Computed values

| formula | symmetry | case | theory | result |
|---|---|---|---|---|
| 4H-silver | - | substitutional Ga impurity (site 2 of 2), 2.78% Ga | DFT-r2SCAN | a-axis lattice constant 2.900 Å; c-axis lattice parameter 9.485 Å; average nearest-neighbor distance at the 12-coordinate dopant site 2.886 Å; atomic volume change ΔΩ/Ω_0 -0.251 % |
| ordered In2.5Al0.5N2As | P3m1 | Sn-on-In substitution (site 1 of 5), 1 in 15 | DFT-r2SCAN | a-axis lattice constant 3.686 Å; c-axis lattice parameter 18.77 Å; mean separation between the doped site and its nearest neighbour (NN) 2.124 Å; atomic volume change ΔΩ/Ω_0 0.524 % |
| Cu2RhI6 | R-3 | - | r2SCAN+D3(BJ) | a-axis lattice constant 6.871 Å; c-axis lattice parameter 19.41 Å; mass per unit volume 6.223 g/cc; avg. NN distance r_NN 2.698 Å; average distance d_avg from Cu to the 6 nearest atoms 2.795 Å |
| AsNbO4 | P-1 | - | HSE06+D3 | a-axis lattice constant 5.099 Å; unit cell dimension b 5.096 Å; c-axis lattice parameter 6.948 Å; mass per unit volume 4.626 g/cc; avg. NN distance r_NN 1.811 Å; mean interlayer distance 6.550 Å |